DFT results

When the gas-phase dissociative ionization e⁻ + SiCl3(OiPr) → SiCl3 + OiPr⁺ (rearranged) + 2 e⁻ is calculated with PBE0-D3(BJ)//ωB97X-D3(BJ) (remark: not checked against measurements), the thermodynamic threshold energy at 0 K is 10.47 eV.

When a surface Si atom (bonded to 2 O and C, and to Cl of the adsorbate; 1.9 Å below the adsorbate-free surface's top heavy atom) beside reacted ZrCl4 (split into Cl3Zr (on O) and Cl (on Si)) on a-SiO₂ with CH₃ bonded to surface Si at 4.1 groups/nm² (adsorbed at an areal density of 0.69/nm²) is calculated with r2SCAN ΔSCF on r2SCAN+rVV10 geometries (remark: its lab check passed, but had no case like this; one small patch, and a learned potential made the glass; other products may be lower), the binding energy E_b of the silicon 2p3/2 level with respect to the vacuum level of the surface without adsorbates (calibrated to one measured line) is 107.59 eV, the Si 2p3/2 BE shift from the substrate signal is -0.50 eV, the ΔBE_initial(Si 2p3/2) vs. substrate peak is -0.22 eV and the final-state (screening) contribution to the Si 2p3/2 binding energy shift from the substrate line is -0.28 eV.

When interstitial oxygen at an asymmetric 22° grain boundary in hexagonal close-packed ruthenium, boundary planes (10 -9 -1 7)/(5 -11 6 7) (136 sites prescreened with a machine-learned potential, this one at rank 1 from the most stable, 0.84 solute atoms per square nanometre) is calculated with r2SCAN + Landauer transport (remark: this method missed its lab check on pure metals' clean boundaries), the added area-specific resistance vs. the undoped boundary is 0.040 fΩ m², the resistance-area product is 0.703 fΩ m², the mean electron reflection probability for incidence from the (10 -9 -1 7) grain is 52.2 %, the mean electron reflection probability for incidence from the (5 -11 6 7) grain is 53.3 % and the Landauer conductance divided by cross-sectional area is 0.7508 ×10¹⁵ S/m².

We ran ωB97X-D3(BJ) on the gas-phase protolysis SiH(CH3)3 + N2H4 → SiH(CH3)2(NHNH2) + CH4 and found that its bond length r(Si–C) (reactant 1, reacting bond) is 1.87 angstrom, its Mayer bond order of the reacting Si-C bond in the first reactant is 1.11, its Hirshfeld charge of Si in the first reactant is 0.36 e, its length of the hydrogen–nitrogen bond that reacts in the second reactant is 1.02 angstrom and its Mayer bond order of the reacting H-N bond in the second reactant is 0.99.

We ran DFT-r2SCAN on an iridium atom occupying an aluminum lattice site (Ir_Al) in CuAu-ordered Ga₀.₅Al₀.₅As (space group P-4m2) (alloy with ordered site occupancies) and found that its net atomic charge of Ir from Bader analysis, defect charge state +2 is -0.21 e, its net atomic charge of Ir from Bader analysis, defect charge state +1 is -0.22 e and its net atomic charge of Ir from Bader analysis, defect charge state -2 is -0.38 e.

We ran TASK on interstitial C near the interface of SiO2 on 4H-SiC(11-20) (0.9 Å into the amorphous SiO2 from interface 1, bonded to 1 C + 2 Si at charge +2, bonded to 1 C + 2 Si at charge -2) (remark: one site in one model; includes a wider rearrangement of the stack; the defect moves or rebonds away from this site; not converged with the cell's size; the same calculation in HSE06 missed its lab check) and found that its (-1/-2) charge transition level above the VBM of 4H-SiC is 2.62 eV.

When CHCC* on Al/Co-terminated CoAl(110) is calculated with RPBE//rev-vdW-DF2 (remark: the same calculation in rev-vdW-DF2 missed its lab check), the E_f (vs. CH₄(g), H₂(g)) is 5.42 eV.

We ran transition-state theory on CCSD(T)//PBE0-D3(BJ) on the gas-phase reaction WCp2H2 + NH3 → WCp2H(NH2) + H2 (remark: not checked against measurements; the barrier from the reactants' complex may be much higher) and found that its log10(k_obs/s⁻¹) under pseudo-first-order conditions, 100 Pa co-reactant, 200 °C is -24.6, its log10(k_obs/s⁻¹) under pseudo-first-order conditions, 100 Pa co-reactant, 300 °C is -19.8 and its log10(k_obs/s⁻¹) under pseudo-first-order conditions, 100 Pa co-reactant, 400 °C is -16.3.

We ran TASK on r2SCAN+rVV10 geometries on a short-circuited Pt(001)/PbTiO₃(001)/Pt(001) capacitor with a tetragonal P4mm film (17 cation planes thick, ending in PbO, fcc Pt strained to fit the film, abrupt single-domain model, with Ca in place of all the outermost cations at its top interface, polarized away from the top interface) (remark: the same calculation in HSE06 missed its lab check) and found that its electron SBH at the interface on the tail side of the polarization vector is 1.91 eV, its Schottky barrier for electrons Φ_Bn (P toward the contact) is 1.23 eV, its hole barrier Φ_h at the interface with negative bound polarization charge is 0.61 eV and its p-type SBH (polarization into the interface) is 1.29 eV.

We ran r2SCAN+rVV10 on Mg/Ge co-substituted wurtzite GaN with cation-site fractions of 8.33% Mg and 8.33% Ge (cell and ions relaxed to zero stress, single Ga₄₀Mg₄Ge₄N₄₈ SQS cell) (remark: not checked against measurements) and found that its lattice parameter a is 3.186 angstrom and its unit-cell dimension along the c axis is 5.183 angstrom.

We ran B3LYP-D4/C-PCM with no outer waters on [MoO₂Cl₂(H₂O)₂] in aqueous solution (distorted octahedral, S = 0) and found that its bond length r(O-H) at the H bearing the most positive charge is 0.972 angstrom, its vibrational ZPE is 151.1 kJ mol⁻¹ and its number of atoms coordinated to Mo is 6.

When the gas-phase dissociative electron attachment e⁻ + GaMe2(NH3) → GaMe2⁻ + NH3 is calculated with PBE0-D3(BJ)//ωB97X-D3(BJ) (remark: not checked against measurements), the thermodynamic threshold energy at 0 K is -0.33 eV.

When a surface O atom (bonded to H and 2 Al; donating an H bond to O; 2.5 Å below the adsorbate-free surface's top heavy atom) beside intact adsorbed TiBr4 on a-Al₂O₃ (7.2 OH/nm²) (adsorbed at an areal density of 0.90/nm²) is calculated with HSE06 ΔSCF on r2SCAN+rVV10 geometries (remark: its lab check passed, but had no case like this; one small patch, and a learned potential made the glass; the surface is metastable, as it has a lower form; partly dissociated, with a bond stretched by over 18%; a bond of the surface opens), the binding energy E_b of the oxygen 1s level with respect to the vacuum level of the surface without adsorbates (calibrated to one measured line) is 537.90 eV and the O 1s BE shift from the substrate signal is 1.90 eV.

When Nb_Mo at the 71° mixed 1/2⟨111⟩ dislocation in Mo (space group Im-3m) (b = 1/2⟨111⟩, line direction ⟨111⟩, slip plane (110), defect spacing of 8.1 Å along the line) is calculated with DFT-PBEsol (remark: the same calculation in r2SCAN missed its lab check in other metals), the defect–dislocation binding energy, positive for attraction is 0.23 eV.

When an O atom (bonded to 1 In and 3 Zn at 1.97 to 2.14 Å) in amorphous 2:1:3 indium-gallium-zinc oxide (pristine, quenched model 1) is calculated with HSE06 on r2SCAN geometries (remark: such values missed their lab check; a learned potential made the glass), the oxygen-17 quadrupolar coupling C_Q is -2.58 MHz.

We ran ωB97X-D3(BJ) on gaseous W(SiH2F)F5 and found that its μ is 1.30 D.

We ran a mean-field microkinetic model on optB88-vdW//rev-vdW-DF2 (worse than guessing on published processes) on thermal atomic layer deposition of TaSi₂ on the silicon-terminated (10-12) surface of TaSi₂ from Ta(N(CH₃)₂)5 followed by SiH₃N(CH₃)₂ (doses: 10 Pa for 2 s then 100 Pa for 10 s, with 5 s purges) (remark: this model missed its lab check; the model has no sink for the precursor's carbon, so any that stays limits growth; saturation is unsure, as dense layers rebuild the surface; no growth of TaSi2, with solid SiC favoured; that may be false, as this functional puts deposition too far uphill) and found that its net Si atom uptake per ALD cycle at 300 °C is 0.00 atoms/nm², its net Ta atom uptake per ALD cycle at 300 °C is 0.00 atoms/nm², its net Si atom uptake per ALD cycle at 400 °C is 0.00 atoms/nm² and its net Ta atom uptake per ALD cycle at 400 °C is 0.00 atoms/nm².

When a phosphorus atom occupying an antimony lattice site (P_Sb) in orthorhombic Sb₂Se₃ (4c site, 6-fold coordinated by selenium, average site–Se distance 2.95 Å) is calculated with DD-RSH-CAM, the nearest-neighbor P-Se distance (charge state +2) is 2.27 angstrom, the off-center displacement of P (charge state +2) is 0.91 angstrom, the nearest-neighbor P-Se distance (charge state 0) is 2.30 angstrom, the off-center displacement of P (charge state 0) is 0.40 angstrom, the nearest-neighbor P-Se distance (charge state -2) is 2.29 angstrom and the off-center displacement of P (charge state -2) is 1.32 angstrom.

We ran harmonic transition-state theory on RPBE//rev-vdW-DF2 on the reaction CH3CH2CHC* → CH3CHCHC* + H* on Ni/Si-terminated NiSi(111) and found that its log10 of the rate constant of the forward reaction in s⁻¹ at 200 °C is 1.5, its log10 of the rate constant of the forward reaction in s⁻¹ at 300 °C is 3.6, its log10 of the rate constant of the forward reaction in s⁻¹ at 400 °C is 5.0 and its log10 k_b (s⁻¹ per site, unit coverages) at 300 °C is 4.5.

When CH₃CH(CH₃)NCHC surface species on a NiSi₂(111) slab with silicon termination is calculated with optB88-vdW//rev-vdW-DF2 (remark: the same calculation in rev-vdW-DF2 missed its lab check), the formation energy E_f with respect to gaseous CH₄, NH₃ and H₂ is 4.48 eV.

When tetragonal P42/nmc HfO₂ with Mg substituting 3.12% of the cation sites and charge-compensating vacancies on 1.56% of the O sites (epitaxial constraint: polar phase (111), biaxial strain -3%, orientation of lowest energy for this phase, 1 SQS, Hf₃₁MgO₆₃) is calculated with DFT-r2SCAN (remark: not checked against measurements; the tetragonal cell is distorted, and is tetragonal only on average), the mean high-frequency relative permittivity is 4.51.

We ran transition-state theory on HSE06-D3(BJ)//r2SCAN+rVV10 on the reaction C6H6N* + H* → aniline at a full inhibitor layer of aniline (bound by aniline + OH* → C6H6N* + H2O; 2.7 per nm²) on Mo native oxide, modeled as a-MoO₃ with 4.1 OH/nm² (1.46 nm² supercell) (remark: r2SCAN+rVV10 missed its lab check on layers' densities and losses; from a constrained structure, not a true saddle; one patch of a glass that a learned potential made; with estimated vibrations) and found that its forward activation energy from the Arrhenius equation at 250 °C is 0.92 eV and its lg(k_forward/s⁻¹) at 250 °C is 4.6.

We ran LAK on r2SCAN geometries on an O atom (of a hydroxyl; neighbours In at 2.11 Å (which has 5 O), In at 2.12 Å (6 O); H at 0.989 Å; 0.99 Å from the defect) at interstitial H (charge -1; as a hydroxyl; nearest metals Ga at 2.6 Å, In at 2.6 Å, In at 2.6 Å, In at 2.7 Å and In at 3.2 Å) in amorphous In-Ga mixed oxide with a molar In-to-Ga ratio of 1:1 (remark: such values missed their lab check; a learned potential made the glass; it may ionize in a larger cell; metals trap two of the electrons, and in HSE06 such forms are almost never as stable as charge +1; the sign means little, as η is near 1) and found that its oxygen-17 quadrupolar coupling C_Q is -4.42 MHz and its EFG asymmetry parameter η is 0.86.

We ran r2SCAN + Landauer transport on silicon at the symmetric [-111] tilt boundary Σ7 (321) of fcc iridium (occupying Ir lattice sites, 1.21 solutes per nm²) (remark: this method missed its lab check on pure metals' clean boundaries; may not be converged) and found that its added area-specific resistance vs. the undoped boundary is -0.054 fΩ m², its resistance-area product is 0.701 fΩ m², its R̄ is 58.4 % and its Landauer conductance divided by cross-sectional area is 0.8335 ×10¹⁵ S/m².

We ran DFT-r2SCAN on a Zn atom (bonded to 4 O; 3.16 Å from the defect) at an O vacancy holding one H (charge +1; as H on metal; the missing O was bonded to 2 In and 2 Zn; nearest metals Zn at 1.8 Å, Zn at 2.3 Å, In at 2.5 Å, In at 2.6 Å and Zn at 2.8 Å) in amorphous In-Zn oxide (In:Zn = 1:3) (remark: not checked against measurements; a learned potential made the glass; without the cell's charged background, about 0.2 eV higher per unit of positive charge; with the core hole its sign may differ) and found that its Zn 1s XPS binding energy shift (initial-state approximation) referenced to the mean of all Zn sites in the defect-free film is 0.03 eV and its ΔE_B(Zn 1s, initial state) with respect to the same site in the defect-free cell is -0.12 eV.

We ran PW6B95-D3(BJ)//ωB97X-D3(BJ) on the gas-phase silylation MoH2Cp2 + SiH4 → MoH(SiH3)Cp2 + H2 (remark: not checked against measurements) and found that its ΔH_r(T = 298 K) is -33.4 kJ mol⁻¹.

We ran RPBE on rescaled r2SCAN geometries on the substitutional-interstitial Ti-H pair (Ti on the Cu site) in Cu (space group Fm-3m) (108-site cell, d_pair = 4.05 Å, 1 host neighbor in common, CN(H–Cu) = 6) (remark: not checked against measurements) and found that its pair binding energy (positive when binding is favorable) is 0.034 eV.

When the recoil ejection of OH from the surface of amorphous HfO2 with 6.7 OH per nm² (recoil group: whole OH, direction: outward normal, surface attachment: 1 O-Hf bond, depth of group's O below highest atom: 0.54 Å, cell: 1.19 nm², temperature: 0 K) is calculated with r2SCAN molecular dynamics (remark: not checked against measurements; the fragment may still share charge with the slab where its flight was stopped; a learned potential made the glass; the threshold for a recoil of one of its atoms alone could be quite different), the minimum recoil kinetic energy needed to escape the surface is 6.56 eV and the minimum recoil energy for ejection over the removal energy at frozen geometry is 1.11.

We ran r2SCAN+rVV10 on the reaction Ta-O + H2 → Ta-H + H-O of one molecule with one Ta-O bond in amorphous Ta2O5 (at one 1.95 Å bond picked as typical, with the attacked Ta bonded to 6 O, and the leaving O to 2 Ta at an angle of 145° to the bond, with the molecule beside it, before it reacts) (remark: a learned potential made the glass) and found that its partial charge of the attacked tantalum from Bader analysis is 3.03 e, its Bader effective charge of the departing O atom is -1.15 e, its Bader charge of the molecule's attacking hydrogen is -0.07 e and its atoms-in-molecules (AIM) net charge of the transferred hydrogen is 0.07 e.

When CCHCHCCHC on Rh(111) with 6.0 preadsorbed O atoms per nm² (surface cell area 1.01 nm²) is calculated with optB88-vdW//rev-vdW-DF2 (remark: the same calculation in rev-vdW-DF2 missed its lab check on clean surfaces), the E_f (vs. CH₄(g), H₂(g)) is 7.42 eV and the ΔΔE_ads vs. clean surface (positive = weaker binding) is 1.05 eV.

We ran DFT-r2SCAN on B substituting for V in an off-center position in VSi₂ (space group P6₂22) and found that its relaxation volume in a 243-site supercell is 1.0 Å³, its d_min(defect–V) is 2.06 angstrom, its displacement of the B defect atom from its site center is 1.08 angstrom and its Bader charge on the B point-defect atom is -1.45 e.

We ran r2SCAN with half a core hole on an O atom (neighbours In at 2.14 Å (which has 5 O), In at 2.18 Å (5 O), In at 2.22 Å (4 O), In at 2.23 Å (5 O); 2.48 Å from the defect) at an O vacancy (charge 0; the missing O was bonded to 3 In; nearest metals In at 1.5 Å, In at 1.9 Å, In at 2.9 Å, In at 3.5 Å and In at 3.7 Å) in amorphous In-Ga-Zn oxide (In:Ga:Zn = 4:1:1) (1 eV broadening, energy scale calibrated to ZnO's measured peak) (remark: such values missed their lab check; a learned potential made the glass; the structure isn't a minimum in HSE06) and found that its O K-edge absorption onset at a cross section of 0.25 Mb is 531.14 eV, its O K-edge XAS centroid (528–548 eV) is 538.31 eV, its location of the 1st of 2 maxima in the O K-edge absorption cross-section is 533.4 eV and its O K-edge NEXAFS peak energy (2nd peak out of 2) is 539.4 eV.